Calculated properties

ZrTiN2 (P4/mmm), +1% biaxial strain in the (110) plane, other dimensions held | SevenNet-l3i5 (machine-learned potential) | energy relative to the unstrained structure: 4.446 meV per atom | average in-plane normal stress (+ tensile, − compressive): 6.268 GPa
Ba2SrTi3O9 (Amm2), -1.5% uniaxial strain along [100] | r²SCAN | energy relative to the unstrained structure: 2.171 meV per atom | uniaxial stress σ (positive in tension): -3.621 GPa
rhombohedral RbCd4As3 (R-3m, No. 166), +2% biaxial strain in the (0001) plane, other dimensions held | GGA-PBE | energy relative to the unstrained structure: 5.584 meV per atom | average in-plane normal stress (+ tensile, − compressive): 1.734 GPa
trigonal ordered Sn0.375Ge0.625 (P3m1, No. 156), +0.75% uniaxial strain along [11-20] | MACE-MPA-0 (machine-learned potential) | energy relative to the unstrained structure: 0.281 meV per atom | uniaxial stress σ (positive in tension): 0.430 GPa
monoclinic RbYAl8 (C2/m, No. 12), +0.5% biaxial strain in the (010) plane | LDA | energy relative to the unstrained structure: 0.399 meV per atom | average in-plane normal stress (+ tensile, − compressive): 0.591 GPa
rhombohedral Cu3VSeS3 (R3m, No. 160), +2.25% biaxial strain in the (0001) plane, other dimensions held | GGA-PBEsol | energy relative to the unstrained structure: 5.602 meV per atom | average in-plane normal stress (+ tensile, − compressive): 2.189 GPa
triclinic HfGeZr2O8 (P1, No. 1), +1.5% uniaxial strain along [100] | GGA-PBE | energy relative to the unstrained structure: 1.535 meV per atom | uniaxial stress σ (positive in tension): 2.960 GPa
orthorhombic ordered CsAuBr1.5Cl1.5 (Fmm2, No. 42), -1.2% biaxial strain in the (100) plane | GGA-PBE (remark: doubtful) | energy relative to the unstrained structure: 0.853 meV per atom
orthorhombic ordered In0.5Al0.5Sb (Pmn2_1, No. 31), +1.5% biaxial strain in the (100) plane | GGA-PBEsol | energy relative to the unstrained structure: 4.092 meV per atom | average in-plane normal stress (+ tensile, − compressive): 1.373 GPa
w-boron nitride (P6_3mc, No. 186), +1% uniaxial strain along [1-100] | GFN1-xTB (tight binding) | energy relative to the unstrained structure: 1.577 meV per atom | uniaxial stress σ (positive in tension): 8.516 GPa
rhombohedral Hf3Nb2C5 (R-3m, No. 166), +2.4% biaxial strain in the (0001) plane | MACE-MPA-0 (machine-learned potential) | energy relative to the unstrained structure: 24.20 meV per atom | average in-plane normal stress (+ tensile, − compressive): 12.98 GPa
ZnTe (F-43m), -0.8% biaxial strain in the (001) plane | GGA-PBEsol | energy relative to the unstrained structure: 0.833 meV per atom | average in-plane normal stress (+ tensile, − compressive): -0.551 GPa
WMoO6 (P4mm), -0.8% biaxial strain in the (001) plane | PET-OMat-S (machine-learned potential) | energy relative to the unstrained structure: 2.395 meV per atom | average in-plane normal stress (+ tensile, − compressive): -3.357 GPa
orthorhombic BaCa2Ti3O9 (Cmmm, No. 65), +1.5% biaxial strain in the (100) plane | rigid-ion Morse (force field) | energy relative to the unstrained structure: 5.699 meV per atom | average in-plane normal stress (+ tensile, − compressive): 5.023 GPa
tetragonal ordered Cd0.5Zn0.5S (P-4m2, No. 115), +0.5% biaxial strain in the (110) plane | GGA-PBE | energy relative to the unstrained structure: 0.146 meV per atom | average in-plane normal stress (+ tensile, − compressive): 0.324 GPa
orthorhombic Ga2AlAs2Sb (Imm2, No. 44), -2.25% uniaxial strain along [100] | GGA-PBEsol | energy relative to the unstrained structure: 4.140 meV per atom | uniaxial stress σ (positive in tension): -2.348 GPa
tetragonal YBiSbO4Br (I4/mmm, No. 139), +1.5% biaxial strain in the (001) plane, other dimensions held | GGA-PBEsol | energy relative to the unstrained structure: 6.184 meV per atom | average in-plane normal stress (+ tensile, − compressive): 3.916 GPa
monoclinic ordered Cd0.4Hg0.2Zn0.4S (Cm, No. 8), -0.5% uniaxial strain along [010] | Stillinger-Weber (force field) | energy relative to the unstrained structure: 0.168 meV per atom | uniaxial stress σ (positive in tension): -0.497 GPa
indium monoantimonide-I, -1.5% biaxial strain in the (001) plane | LDA | energy relative to the unstrained structure: 2.988 meV per atom | average in-plane normal stress (+ tensile, − compressive): -0.967 GPa
tetragonal Sr2HfRuO6 (P4/mbm, No. 127), +1% biaxial strain in the (001) plane | PET-MAD-S 1.6 (machine-learned potential) | energy relative to the unstrained structure: 2.657 meV per atom | average in-plane normal stress (+ tensile, − compressive): 3.277 GPa
tetragonal NdAlGe (I4_1md, No. 109), +2.4% biaxial strain in the (001) plane, other dimensions held | SevenNet-l3i5 (machine-learned potential) | energy relative to the unstrained structure: 13.35 meV per atom | average in-plane normal stress (+ tensile, − compressive): 3.779 GPa
Al4P3As (Amm2), -1.2% biaxial strain in the (001) plane | PW91 | energy relative to the unstrained structure: 2.441 meV per atom | average in-plane normal stress (+ tensile, − compressive): -1.534 GPa
tetragonal CrNbF6 (I4/mmm, No. 139), +4.5% biaxial strain in the (001) plane | MACE-MPA-0+D3(BJ) (machine-learned potential) | energy relative to the unstrained structure: 10.73 meV per atom | average in-plane normal stress (+ tensile, − compressive): 2.460 GPa
delafossite PdCoO2, +1.2% uniaxial strain along [11-20] | PET-OMAD-S (machine-learned potential) | energy relative to the unstrained structure: 1.160 meV per atom | uniaxial stress σ (positive in tension): 3.061 GPa